Simulation summary

According to r2SCAN, the As<sub>Hf</sub> defect in monoclinic hafnium dioxide (P2<sub>1</sub>/c) (net spin 0 μB at charge -3 and 1 μB at charge -4) (remark: one charge is never the lowest (negative U); the same atoms are lower as another defect; a lower electronic state was found; it has rearranged away from the named sites; one vibration describes it poorly; one charge would lose its carrier to a band; from an extrapolated curve; such values missed their lab check) has a Huang–Rhys factor S for relaxation in charge state -4 from the geometry of charge state -3 of 110. According to HISS, B on Si's site next to a vacancy of O in alpha-quartz SiO2 (P3221) (net spin 1 μB at charge 0 and 0 μB at charge -1) (remark: the pair isn't bound at some charges; one vibration describes it poorly; such values missed their lab check) has a Huang–Rhys factor S for relaxation in charge state 0 from the geometry of charge state -1 of 130, a ħω_eff, charge state q = 0, along the 0/-1 configuration coordinate of 22 meV, a Huang–Rhys factor S for relaxation in charge state -1 from the geometry of charge state 0 of 52, a ħω_eff, charge state q = -1, along the 0/-1 configuration coordinate of 33 meV, an emission linewidth at 0 K for electron capture by the 0 charge state of 0.52 eV and an emission FWHM at 0 K for hole capture in charge state -1 of 0.67 eV.